Calculated properties

When Sn5SSe4 in C2/m (at 3 GPa) is calculated with GGA-PBEsol, the volume is 25 Å³/atom.